Relaxed structures from a DFT study of an adatom of vanadium on free-standing monolayer 2H-MoS2

They can include metastable forms and reference structures, such as a clean host or a free molecule. Learned potentials proposed many of the starting structures, and made any amorphous part.

A slab (Mo36S72V, charge -1, net moment 4 μB), relaxed in r2SCAN+rVV10:
109
Lattice="19.0338 0 0 -9.5169 16.4837 0 0 0 19" pbc="T T F"
S 4.759 4.575 7.343
S 7.938 4.572 7.342
S 3.167 7.33 7.341
S 6.347 7.325 7.335
S 9.527 7.323 7.343
S 4.753 10.078 7.342
S 7.935 10.074 7.346
S 3.17 1.822 7.384
S 6.347 1.822 7.355
S 9.526 1.823 7.359
S 12.71 1.823 7.396
S -1.587 4.539 7.431
S 1.58 4.579 7.376
S 11.118 4.57 7.36
S 14.292 4.565 7.396
S -3.169 7.316 7.376
S -0.009 7.317 7.367
S 12.701 7.322 7.361
S -4.76 10.078 7.365
S -1.592 10.074 7.362
S 1.579 10.078 7.351
S 11.112 10.075 7.359
S -6.362 12.838 7.383
S -3.184 12.826 7.369
S -0.003 12.825 7.362
S 3.177 12.833 7.369
S 6.346 12.83 7.381
S 9.523 12.824 7.388
S -4.786 15.572 7.382
S -1.592 15.565 7.364
S 1.597 15.57 7.376
S 4.794 15.588 7.434
S 0.004 1.838 7.461
S 15.894 1.81 7.497
S -8.005 15.603 7.462
S 7.934 15.571 7.479
Mo 7.935 2.744 8.905
Mo 11.101 2.743 8.924
Mo 1.63 2.774 8.95
Mo 4.773 2.752 8.913
Mo 0.004 5.508 8.948
Mo 3.184 5.509 8.905
Mo 6.35 5.494 8.892
Mo 9.52 5.492 8.9
Mo 12.691 5.497 8.925
Mo -4.755 8.247 8.922
Mo -1.586 8.248 8.924
Mo 1.586 8.246 8.907
Mo 4.759 8.242 8.891
Mo 7.933 8.236 8.893
Mo 11.107 8.238 8.907
Mo -6.342 10.993 8.925
Mo -3.175 10.992 8.92
Mo -0.004 10.992 8.913
Mo 3.168 10.987 8.907
Mo 6.34 10.974 8.907
Mo 9.519 10.971 8.918
Mo -4.765 13.738 8.935
Mo -1.59 13.736 8.92
Mo 1.58 13.733 8.925
Mo -3.177 16.481 8.922
Mo -0.005 16.478 8.921
Mo 3.173 0.01 8.957
Mo 18.961 0.065 9.038
Mo -1.542 2.758 9.037
Mo 14.256 2.758 8.968
Mo -3.173 5.508 8.957
Mo 4.749 13.727 8.952
Mo 7.938 13.683 8.955
Mo 11.094 13.718 8.962
Mo 6.349 16.442 9.045
Mo 3.16 16.478 8.958
S 6.346 7.324 10.445
S 3.221 1.848 10.496
S 6.357 1.836 10.467
S 9.507 1.831 10.471
S 12.655 1.833 10.505
S -1.579 4.626 10.537
S 1.624 4.627 10.489
S 4.774 4.592 10.458
S 7.931 4.581 10.452
S 11.093 4.584 10.47
S 14.258 4.607 10.504
S 0.008 7.35 10.483
S 3.182 7.338 10.456
S 9.514 7.322 10.453
S 12.686 7.333 10.472
S -3.172 7.351 10.492
S -4.758 10.076 10.479
S -1.586 10.081 10.475
S 1.585 10.073 10.464
S 4.754 10.059 10.456
S 7.926 10.05 10.461
S 11.107 10.057 10.47
S -6.337 12.812 10.499
S -3.171 12.82 10.48
S -0.007 12.816 10.475
S 3.155 12.801 10.484
S 6.324 12.765 10.491
S 9.527 12.765 10.504
S 4.715 15.536 10.543
S -7.946 15.576 10.524
S -4.752 15.566 10.495
S -1.591 15.566 10.477
S 1.563 15.555 10.492
S 15.776 1.877 10.674
S 0.136 1.997 10.69
S 7.842 15.363 10.709
V 17.542 0.862 11.665

A slab (Mo36S72V, charge -1, net moment 2 μB), relaxed in HSE06:
109
Lattice="18.902 0 0 -9.451 16.3696 0 0 0 19" pbc="T T F"
S 3.14 1.808 7.343
S 6.291 1.814 7.315
S 9.451 1.816 7.305
S 12.611 1.814 7.315
S 15.761 1.808 7.342
S -0.001 1.879 7.323
S 4.721 4.539 7.313
S 7.873 4.541 7.305
S 11.028 4.541 7.305
S 14.181 4.539 7.312
S -1.581 4.569 7.307
S 1.581 4.569 7.307
S -3.152 7.286 7.298
S 0 7.29 7.297
S 3.152 7.286 7.299
S 6.3 7.271 7.305
S 9.451 7.27 7.307
S 12.602 7.271 7.305
S -4.727 10.007 7.306
S -1.576 10.013 7.297
S 1.577 10.014 7.297
S 4.727 10.007 7.306
S 7.877 9.999 7.321
S 11.025 9.999 7.321
S -6.314 12.732 7.337
S -3.16 12.737 7.312
S 0 12.737 7.3
S 3.16 12.738 7.312
S 6.315 12.733 7.337
S -4.745 15.459 7.334
S -1.579 15.459 7.306
S 1.58 15.459 7.305
S 4.746 15.46 7.333
S 9.451 12.719 7.36
S -7.904 15.452 7.405
S 7.909 15.455 7.408
Mo -4.724 8.187 8.85
Mo -1.575 8.198 8.845
Mo 1.575 8.198 8.845
Mo 4.724 8.187 8.85
Mo 0 10.919 8.846
Mo 15.738 0 8.908
Mo 0.006 0.119 8.869
Mo 4.725 2.727 8.871
Mo 7.876 2.724 8.854
Mo 11.026 2.724 8.854
Mo 14.176 2.728 8.871
Mo -1.585 2.779 8.874
Mo 1.583 2.779 8.874
Mo 9.451 5.45 8.851
Mo -3.152 5.478 8.853
Mo 0 5.484 8.853
Mo 3.152 5.478 8.853
Mo 6.299 5.454 8.852
Mo 12.602 5.454 8.852
Mo 7.873 8.173 8.856
Mo 11.029 8.173 8.856
Mo -6.29 10.901 8.867
Mo -3.147 10.914 8.852
Mo 3.148 10.914 8.852
Mo 6.291 10.902 8.867
Mo 9.451 10.888 8.884
Mo -4.723 13.634 8.878
Mo -1.573 13.64 8.852
Mo 1.574 13.64 8.852
Mo 4.724 13.635 8.878
Mo 7.883 13.576 8.917
Mo 11.019 13.576 8.917
Mo -6.287 16.367 8.909
Mo -3.145 16.365 8.862
Mo 0 16.366 8.851
Mo 3.146 16.365 8.862
S 3.15 1.842 10.428
S 6.307 1.817 10.408
S 9.451 1.814 10.399
S 12.594 1.817 10.408
S 15.751 1.842 10.428
S 7.875 4.543 10.398
S 11.026 4.543 10.398
S -1.581 4.598 10.41
S 1.581 4.598 10.41
S 4.725 4.557 10.403
S 14.177 4.557 10.403
S -3.149 7.292 10.398
S 0 7.299 10.396
S 3.149 7.293 10.399
S 6.295 7.269 10.399
S 9.451 7.263 10.401
S 12.607 7.269 10.399
S -4.713 9.995 10.405
S -1.571 10.009 10.396
S 1.571 10.009 10.396
S 4.713 9.995 10.405
S 7.864 9.977 10.415
S 11.038 9.977 10.415
S -6.273 12.692 10.435
S -3.138 12.725 10.407
S 0 12.731 10.398
S 3.138 12.725 10.407
S 6.273 12.693 10.436
S -4.695 15.454 10.428
S -1.567 15.455 10.402
S 1.568 15.455 10.402
S 4.697 15.454 10.428
S 0 1.948 10.484
S 9.451 12.674 10.458
S -7.726 15.351 10.605
S 7.726 15.352 10.605
V 0 0.006 11.703

A slab (Mo36S72V, charge -1, net moment 6 μB), relaxed in HSE06:
109
Lattice="18.902 0 0 -9.451 16.3696 0 0 0 19" pbc="T T F"
S 3.156 1.804 7.19
S 6.302 1.81 7.173
S 9.451 1.81 7.173
S 12.597 1.804 7.19
S 4.721 4.544 7.168
S 7.876 4.543 7.16
S 11.032 4.545 7.168
S 1.566 4.559 7.19
S 14.187 4.559 7.19
S -3.142 7.267 7.199
S -0.007 7.267 7.199
S 3.143 7.281 7.173
S 6.298 7.278 7.16
S 9.455 7.278 7.16
S 12.61 7.281 7.173
S -4.72 10.007 7.185
S -1.575 10.003 7.191
S 1.571 10.007 7.185
S 4.718 10.008 7.173
S 7.877 10.009 7.168
S 11.035 10.008 7.173
S -6.304 12.743 7.199
S -3.151 12.733 7.191
S 0.002 12.733 7.191
S 3.155 12.743 7.199
S 6.286 12.735 7.19
S 9.466 12.735 7.19
S -4.736 15.459 7.199
S -1.575 15.455 7.185
S 1.587 15.459 7.199
S -0.016 1.81 7.279
S 15.769 1.81 7.279
S -1.574 4.513 7.256
S -7.905 15.478 7.256
S 4.756 15.477 7.256
S 7.876 15.479 7.279
Mo 4.737 2.728 8.722
Mo 7.876 2.727 8.714
Mo 11.016 2.728 8.722
Mo 1.614 2.751 8.726
Mo 14.138 2.751 8.726
Mo 3.156 5.466 8.722
Mo 6.303 5.458 8.707
Mo 9.45 5.458 8.707
Mo 12.597 5.466 8.722
Mo -4.724 8.188 8.732
Mo -1.575 8.191 8.744
Mo 1.575 8.188 8.732
Mo 4.725 8.186 8.714
Mo 7.876 8.183 8.707
Mo 11.028 8.186 8.714
Mo -6.297 10.912 8.732
Mo -3.148 10.914 8.737
Mo -0.001 10.914 8.737
Mo 3.148 10.912 8.732
Mo 6.296 10.904 8.722
Mo 9.457 10.904 8.722
Mo -4.72 13.639 8.744
Mo -1.575 13.64 8.737
Mo 1.571 13.639 8.744
Mo 7.876 13.597 8.726
Mo -3.147 16.368 8.732
Mo -0.002 16.368 8.732
Mo -1.575 2.733 8.846
Mo -3.151 5.464 8.765
Mo 0.002 5.464 8.766
Mo -7.869 13.636 8.766
Mo 4.72 13.636 8.766
Mo -9.447 16.368 8.846
Mo -6.293 16.367 8.766
Mo 3.143 16.367 8.765
Mo 6.298 16.368 8.846
S 3.181 1.836 10.291
S 6.31 1.824 10.27
S 9.443 1.824 10.27
S 12.572 1.836 10.29
S -1.575 4.592 10.34
S 1.605 4.565 10.291
S 4.737 4.554 10.261
S 7.876 4.551 10.255
S 11.016 4.554 10.261
S 14.147 4.565 10.29
S -3.156 7.293 10.294
S 0.007 7.293 10.294
S 3.16 7.281 10.27
S 6.305 7.274 10.255
S 9.448 7.273 10.255
S 12.593 7.28 10.27
S -4.726 10.003 10.281
S -1.575 10.01 10.288
S 1.577 10.003 10.281
S 4.726 9.994 10.27
S 7.876 9.991 10.261
S 11.027 9.994 10.27
S -6.288 12.718 10.294
S -3.145 12.729 10.288
S -0.004 12.729 10.288
S 3.139 12.718 10.294
S 6.301 12.697 10.291
S 9.452 12.697 10.291
S -7.836 15.438 10.34
S 4.687 15.438 10.34
S -4.706 15.457 10.294
S -1.574 15.461 10.281
S 1.557 15.457 10.294
S 0.055 1.85 10.446
S 15.698 1.851 10.446
S 7.876 15.398 10.446
V 17.327 0.909 11.84

A slab (Mo36S72V, charge -1, net moment 4 μB), relaxed in HSE06:
109
Lattice="18.902 0 0 -9.451 16.3696 0 0 0 19" pbc="T T F"
S 9.452 1.814 7.149
S 7.877 4.549 7.146
S 3.156 1.824 7.168
S 6.303 1.816 7.152
S 12.601 1.808 7.161
S 15.774 1.81 7.234
S -0.007 1.854 7.214
S -1.575 4.522 7.23
S 11.03 4.549 7.15
S 1.57 4.573 7.169
S 4.724 4.553 7.154
S 14.186 4.56 7.166
S -3.146 7.268 7.18
S -0.009 7.27 7.181
S 3.141 7.284 7.16
S 6.297 7.281 7.154
S 9.451 7.282 7.153
S 12.606 7.282 7.159
S -4.724 10.005 7.168
S -1.579 10.001 7.171
S 1.566 10.003 7.168
S 4.712 10.001 7.166
S 7.867 10.009 7.169
S 11.025 10.011 7.166
S -6.304 12.739 7.178
S -3.152 12.731 7.167
S -0.003 12.729 7.165
S 3.146 12.733 7.177
S 6.269 12.71 7.165
S 9.453 12.741 7.196
S -7.88 15.474 7.214
S -4.729 15.462 7.173
S -1.573 15.456 7.159
S 1.584 15.456 7.167
S 4.752 15.464 7.208
S 7.915 15.449 7.265
Mo 3.166 0.01 8.734
Mo 6.309 0.002 8.707
Mo 9.452 0 8.704
Mo 4.739 2.734 8.703
Mo 7.879 2.729 8.695
Mo 11.019 2.727 8.697
Mo 14.152 2.747 8.695
Mo 1.602 2.766 8.705
Mo -3.155 5.463 8.742
Mo 0.004 5.466 8.744
Mo 3.156 5.473 8.708
Mo 6.304 5.46 8.696
Mo 9.451 5.458 8.694
Mo 12.598 5.463 8.704
Mo -4.726 8.187 8.716
Mo -1.579 8.19 8.726
Mo 1.57 8.188 8.717
Mo 4.718 8.182 8.707
Mo 7.872 8.184 8.703
Mo 11.027 8.185 8.704
Mo -6.297 10.914 8.717
Mo -3.15 10.914 8.717
Mo -0.006 10.914 8.716
Mo 3.138 10.908 8.717
Mo 6.277 10.9 8.723
Mo 9.449 10.903 8.719
Mo -7.856 13.643 8.742
Mo -4.72 13.638 8.72
Mo -1.575 13.641 8.711
Mo 1.565 13.638 8.716
Mo 4.714 13.628 8.739
Mo 3.148 16.363 8.727
Mo 0.06 0.076 8.787
Mo -1.568 2.726 8.81
Mo 7.812 13.545 8.75
Mo 6.298 16.361 8.781
S 6.312 1.824 10.248
S 9.448 1.822 10.246
S 7.879 4.549 10.241
S 11.02 4.548 10.242
S 4.737 4.554 10.246
S 6.301 7.271 10.248
S 9.449 7.272 10.246
S 3.178 1.842 10.265
S 12.582 1.829 10.255
S -1.578 4.584 10.311
S 1.603 4.571 10.273
S 14.153 4.554 10.268
S -3.158 7.289 10.275
S 0.001 7.291 10.276
S 3.151 7.28 10.26
S 12.595 7.277 10.255
S -4.725 10.004 10.263
S -1.578 10.01 10.269
S 1.566 10.004 10.265
S 4.707 9.986 10.264
S 7.869 9.989 10.26
S 11.027 9.995 10.259
S -6.284 12.724 10.274
S -3.145 12.732 10.264
S -0.008 12.732 10.264
S 3.127 12.722 10.27
S 6.247 12.681 10.311
S 9.461 12.703 10.275
S 4.701 15.443 10.294
S 7.91 15.404 10.293
S -7.828 15.452 10.301
S -4.705 15.463 10.265
S -1.571 15.463 10.254
S 1.564 15.459 10.262
S 15.719 1.811 10.396
S 0.047 1.862 10.421
V 17.337 0.831 11.854

A slab (Mo36S72V, charge -1, net moment 4 μB), relaxed in HSE06:
109
Lattice="18.902 0 0 -9.451 16.3696 0 0 0 19" pbc="T T F"
S 3.156 1.808 7.143
S 6.303 1.812 7.135
S 9.455 1.817 7.141
S 4.728 4.544 7.125
S 7.879 4.542 7.128
S 11.032 4.543 7.142
S 1.576 4.551 7.134
S -3.149 7.266 7.149
S -0.004 7.272 7.14
S 3.148 7.277 7.121
S 6.303 7.273 7.119
S 9.456 7.274 7.128
S 12.604 7.272 7.141
S -4.726 10.006 7.143
S -1.58 10.003 7.139
S 1.572 10.005 7.13
S 4.722 10.004 7.122
S 7.879 10.002 7.126
S 11.033 10.004 7.135
S -3.155 12.734 7.145
S -0.003 12.735 7.139
S 3.15 12.736 7.14
S 6.297 12.728 7.134
S 9.462 12.731 7.143
S -1.578 15.458 7.143
S 1.583 15.463 7.149
S -0.006 1.809 7.195
S 12.608 1.82 7.164
S 15.757 1.815 7.201
S -1.574 4.533 7.17
S 14.178 4.54 7.164
S -6.309 12.741 7.156
S -7.9 15.474 7.197
S -4.738 15.462 7.155
S 4.738 15.465 7.17
S 7.881 15.47 7.195
Mo 3.151 0.004 8.713
Mo 6.3 0 8.689
Mo 9.449 -0.002 8.688
Mo -1.566 2.74 8.74
Mo 1.601 2.742 8.674
Mo 4.734 2.729 8.679
Mo 7.874 2.727 8.679
Mo 11.02 2.73 8.694
Mo 14.158 2.738 8.726
Mo -3.148 5.457 8.707
Mo 0.006 5.461 8.696
Mo 3.158 5.464 8.67
Mo 6.303 5.457 8.668
Mo 9.451 5.456 8.677
Mo 12.597 5.46 8.694
Mo -4.726 8.186 8.688
Mo -1.575 8.188 8.687
Mo 1.578 8.186 8.674
Mo 4.726 8.184 8.665
Mo 7.876 8.181 8.668
Mo 11.026 8.185 8.679
Mo -6.302 10.913 8.689
Mo -3.151 10.914 8.687
Mo -0.001 10.913 8.681
Mo 3.15 10.909 8.674
Mo 6.297 10.902 8.671
Mo 9.454 10.904 8.679
Mo -4.726 13.641 8.698
Mo -1.577 13.64 8.687
Mo 1.572 13.638 8.687
Mo 4.724 13.633 8.695
Mo 7.876 13.611 8.674
Mo 11.022 13.638 8.714
Mo 3.15 16.366 8.706
Mo 6.294 16.355 8.74
Mo 18.892 0.005 8.768
S 3.168 1.836 10.241
S 6.305 1.823 10.229
S 9.44 1.82 10.232
S 7.871 4.55 10.219
S 1.6 4.562 10.229
S 4.732 4.556 10.216
S 11.016 4.552 10.234
S -3.148 7.286 10.238
S 0.009 7.287 10.229
S 3.156 7.279 10.216
S 6.301 7.274 10.212
S 9.446 7.277 10.219
S 12.594 7.283 10.232
S -4.725 10.005 10.233
S -1.573 10.006 10.231
S 1.579 10.001 10.221
S 4.725 9.995 10.216
S 7.871 9.992 10.216
S 11.024 9.997 10.229
S -6.298 12.723 10.245
S -3.146 12.729 10.237
S -0.002 12.728 10.23
S 3.143 12.717 10.229
S 6.3 12.702 10.23
S 9.444 12.707 10.241
S -4.717 15.461 10.245
S -1.577 15.458 10.233
S 1.566 15.452 10.238
S 12.572 1.817 10.253
S 15.734 1.828 10.267
S 0.021 1.855 10.342
S -1.567 4.578 10.262
S 14.163 4.572 10.253
S -7.857 15.449 10.278
S 4.702 15.436 10.262
S 7.855 15.424 10.342
V 17.307 0.923 11.881

A slab (Mo36S72V, charge -2, net moment 3 μB), relaxed in r2SCAN+rVV10:
109
Lattice="19.0338 0 0 -9.5169 16.4837 0 0 0 19" pbc="T T F"
S 0 2.03 7.612
S -1.573 15.552 7.733
S 1.574 15.552 7.733
S 3.184 1.794 7.812
S 6.347 1.849 7.762
S 12.687 1.849 7.761
S 15.85 1.795 7.812
S 9.517 1.853 7.752
S -1.603 4.608 7.777
S 1.604 4.608 7.776
S 4.763 4.59 7.798
S 7.935 4.614 7.793
S 11.1 4.614 7.793
S 14.272 4.591 7.798
S -3.181 7.327 7.803
S 0 7.324 7.786
S 3.182 7.327 7.803
S 6.363 7.356 7.83
S 9.517 7.372 7.845
S 12.672 7.356 7.83
S -4.767 10.067 7.824
S -1.588 10.053 7.782
S 1.589 10.053 7.782
S 4.768 10.067 7.824
S -3.166 12.792 7.778
S 0 12.79 7.75
S 3.167 12.792 7.778
S -7.808 15.481 7.829
S -4.734 15.548 7.805
S 4.735 15.549 7.805
S 7.809 15.481 7.829
S 7.962 10.123 7.891
S 11.072 10.123 7.891
S -6.336 12.804 7.862
S 6.337 12.804 7.862
S 9.517 12.9 7.996
Mo 0.001 0.089 8.961
Mo 6.397 0.001 9.304
Mo 12.637 0.001 9.304
Mo 4.77 2.748 9.336
Mo 14.264 2.748 9.336
Mo -1.57 2.766 9.306
Mo 1.57 2.766 9.306
Mo 7.936 2.758 9.32
Mo 11.099 2.758 9.32
Mo 0 5.497 9.336
Mo -1.582 8.234 9.349
Mo 1.583 8.234 9.349
Mo 0 10.973 9.328
Mo -1.566 13.721 9.308
Mo 1.567 13.721 9.308
Mo 0 16.482 9.288
Mo -3.172 5.499 9.354
Mo 3.172 5.499 9.354
Mo 6.348 5.505 9.36
Mo 9.517 5.511 9.364
Mo 12.686 5.505 9.36
Mo -4.749 8.237 9.376
Mo 4.749 8.237 9.376
Mo 7.933 8.264 9.412
Mo 11.102 8.264 9.412
Mo -6.314 10.98 9.414
Mo -3.15 10.974 9.351
Mo 3.151 10.974 9.351
Mo 6.315 10.98 9.414
Mo -4.7 13.709 9.373
Mo 4.701 13.709 9.372
Mo -6.266 16.449 9.418
Mo 6.266 16.449 9.418
Mo 9.517 11.036 9.481
Mo -7.798 13.736 9.517
Mo 7.799 13.736 9.517
S 0 1.653 10.797
S 6.366 1.828 10.875
S 9.517 1.823 10.86
S 12.669 1.828 10.875
S 3.167 1.853 10.888
S 15.867 1.853 10.888
S -1.574 4.564 10.896
S 1.575 4.565 10.896
S 4.76 4.57 10.902
S 7.933 4.57 10.901
S 11.102 4.57 10.901
S 14.275 4.57 10.902
S -3.155 7.315 10.918
S 0 7.313 10.903
S 3.156 7.316 10.918
S 6.334 7.32 10.937
S 12.701 7.32 10.937
S -4.711 10.054 10.938
S -1.566 10.062 10.901
S 1.567 10.062 10.901
S 4.712 10.055 10.937
S -3.106 12.805 10.904
S 0 12.812 10.872
S 3.107 12.806 10.903
S -4.606 15.565 10.899
S -1.55 15.562 10.856
S 1.551 15.562 10.856
S 4.607 15.565 10.899
S 9.517 7.322 10.95
S 7.912 10.085 10.992
S 11.122 10.085 10.992
S -6.214 12.763 10.995
S 6.215 12.763 10.995
S 9.517 12.954 11.048
V 9.517 15.689 11.056
S -7.349 15.401 11.388
S 7.35 15.401 11.387

A slab (Mo36S72V, charge -2, net moment 5 μB), relaxed in r2SCAN+rVV10:
109
Lattice="19.0338 0 0 -9.5169 16.4837 0 0 0 19" pbc="T T F"
S 6.338 1.83 7.244
S 9.517 1.829 7.236
S 12.696 1.83 7.244
S 4.755 4.572 7.244
S 7.93 4.577 7.235
S 11.104 4.577 7.235
S 14.279 4.572 7.244
S -3.172 7.325 7.239
S 0 7.318 7.243
S 3.172 7.324 7.239
S 6.343 7.326 7.236
S 9.517 7.326 7.235
S 12.69 7.326 7.236
S -4.759 10.073 7.239
S -1.586 10.073 7.237
S 1.586 10.073 7.237
S 4.759 10.073 7.239
S 7.934 10.078 7.244
S 11.1 10.078 7.244
S -3.179 12.823 7.242
S 0 12.819 7.237
S 3.178 12.823 7.242
S -1.587 15.567 7.239
S 1.587 15.567 7.239
S 0 1.818 7.297
S 3.17 1.829 7.259
S 15.864 1.829 7.259
S -1.584 4.569 7.254
S 1.584 4.569 7.254
S -6.351 12.826 7.253
S 6.351 12.826 7.253
S 9.517 12.822 7.258
S -7.942 15.573 7.297
S -4.767 15.569 7.254
S 4.767 15.569 7.254
S 7.942 15.574 7.298
Mo 0.001 0 8.836
Mo 3.188 0.015 8.821
Mo 9.517 0 8.79
Mo 15.847 0.015 8.821
Mo 4.758 2.746 8.804
Mo 7.933 2.746 8.79
Mo 11.1 2.746 8.79
Mo 14.276 2.746 8.804
Mo 1.607 2.752 8.821
Mo 17.426 2.752 8.821
Mo -3.172 5.498 8.797
Mo 0 5.496 8.806
Mo 3.171 5.498 8.797
Mo 6.346 5.496 8.79
Mo 9.517 5.494 8.787
Mo 12.688 5.496 8.79
Mo -1.585 8.241 8.792
Mo 1.584 8.242 8.792
Mo 4.759 8.24 8.79
Mo 7.929 8.239 8.79
Mo 11.104 8.239 8.79
Mo 14.274 8.24 8.79
Mo -6.341 10.987 8.797
Mo -3.171 10.989 8.792
Mo 0 10.988 8.789
Mo 3.171 10.989 8.792
Mo 6.34 10.987 8.797
Mo 9.517 10.989 8.804
Mo -4.757 13.735 8.806
Mo -1.587 13.734 8.792
Mo 1.586 13.734 8.792
Mo 4.757 13.735 8.806
Mo 7.937 13.714 8.821
Mo 11.097 13.715 8.821
Mo -3.169 16.48 8.797
Mo 3.169 16.48 8.797
S 6.352 1.832 10.349
S 9.517 1.83 10.343
S 12.681 1.832 10.349
S 4.763 4.584 10.349
S 7.933 4.579 10.341
S 11.1 4.579 10.341
S 14.27 4.584 10.349
S -3.174 7.331 10.346
S 0 7.331 10.349
S 3.174 7.331 10.346
S 6.344 7.326 10.343
S 9.517 7.322 10.341
S 12.69 7.326 10.343
S -4.754 10.068 10.346
S -1.584 10.074 10.344
S 1.584 10.074 10.344
S 4.754 10.068 10.346
S 7.928 10.065 10.349
S 11.105 10.065 10.349
S -3.167 12.817 10.349
S 0 12.817 10.344
S 3.167 12.817 10.349
S -1.58 15.565 10.346
S 1.58 15.565 10.346
S 3.19 1.841 10.379
S 15.843 1.841 10.379
S -1.592 4.597 10.363
S 1.592 4.597 10.363
S -6.332 12.805 10.363
S 6.331 12.805 10.363
S 9.517 12.799 10.379
S -4.739 15.563 10.363
S 4.739 15.563 10.363
S 0 1.908 10.469
S -7.865 15.528 10.469
S 7.865 15.529 10.468
V 0 0 11.765

A slab (Mo36S72V, charge -2, net moment 7 μB), relaxed in r2SCAN+rVV10:
109
Lattice="19.0338 0 0 -9.5169 16.4837 0 0 0 19" pbc="T T F"
S 6.343 1.823 7.23
S 9.519 1.822 7.23
S 4.753 4.574 7.226
S 7.932 4.575 7.216
S 11.109 4.576 7.227
S 3.166 7.329 7.229
S 6.342 7.328 7.216
S 9.521 7.327 7.216
S 12.699 7.329 7.231
S -4.755 10.075 7.241
S -1.585 10.07 7.246
S 1.582 10.076 7.241
S 4.753 10.078 7.23
S 7.933 10.08 7.226
S 11.11 10.079 7.23
S -3.176 12.823 7.247
S 0.003 12.821 7.246
S -1.586 15.563 7.241
S -0.018 1.819 7.342
S 3.169 1.823 7.255
S 12.695 1.824 7.255
S 15.88 1.822 7.345
S -1.586 4.536 7.313
S 1.577 4.578 7.255
S 14.285 4.579 7.255
S -3.165 7.312 7.257
S -0.007 7.309 7.258
S -6.353 12.835 7.257
S 3.184 12.834 7.258
S 6.342 12.83 7.255
S 9.522 12.827 7.255
S -7.969 15.59 7.315
S -4.776 15.568 7.257
S 1.602 15.57 7.257
S 4.794 15.588 7.312
S 7.933 15.59 7.343
Mo 3.176 0.003 8.831
Mo 6.345 -0.001 8.794
Mo 12.685 0.004 8.831
Mo 4.77 2.747 8.787
Mo 7.931 2.747 8.776
Mo 11.095 2.747 8.788
Mo 1.616 2.763 8.81
Mo 14.243 2.768 8.81
Mo 0.005 5.493 8.831
Mo 3.177 5.503 8.787
Mo 6.348 5.495 8.769
Mo 9.515 5.496 8.77
Mo 12.685 5.502 8.788
Mo 15.856 5.497 8.831
Mo -4.755 8.244 8.795
Mo -1.587 8.244 8.807
Mo 1.587 8.243 8.794
Mo 4.759 8.242 8.776
Mo 7.932 8.239 8.769
Mo 11.104 8.242 8.777
Mo -6.342 10.99 8.795
Mo -3.17 10.989 8.798
Mo -0.001 10.99 8.797
Mo 3.171 10.987 8.794
Mo 6.34 10.981 8.787
Mo 9.523 10.979 8.788
Mo -4.756 13.735 8.807
Mo -1.585 13.735 8.798
Mo 1.584 13.735 8.807
Mo 4.762 13.732 8.831
Mo 7.934 13.702 8.81
Mo 11.103 13.73 8.831
Mo -0.001 16.481 8.794
Mo -0.001 0.003 8.914
Mo -1.58 2.748 8.913
Mo 6.342 16.478 8.912
S 6.355 1.837 10.34
S 9.507 1.835 10.339
S 4.772 4.585 10.332
S 7.932 4.583 10.324
S 11.089 4.587 10.332
S 3.183 7.332 10.34
S 6.349 7.324 10.324
S 9.513 7.323 10.324
S 12.682 7.333 10.34
S -4.759 10.072 10.349
S 1.587 10.073 10.348
S 4.758 10.062 10.34
S 7.932 10.058 10.332
S 11.105 10.063 10.34
S -1.585 15.568 10.348
S 3.21 1.847 10.368
S 12.655 1.847 10.368
S -1.585 4.619 10.418
S 1.618 4.602 10.368
S 14.244 4.602 10.369
S -3.178 7.341 10.364
S 0.006 7.339 10.362
S -1.585 10.079 10.355
S -6.333 12.809 10.364
S -3.168 12.819 10.355
S -0.004 12.817 10.355
S 3.164 12.808 10.362
S 6.341 12.782 10.368
S 9.522 12.78 10.369
S -7.897 15.549 10.418
S 4.723 15.546 10.419
S -4.743 15.565 10.364
S 1.57 15.566 10.363
S 0.082 1.879 10.519
S 15.78 1.877 10.515
S 7.93 15.474 10.517
V 17.446 0.916 11.784
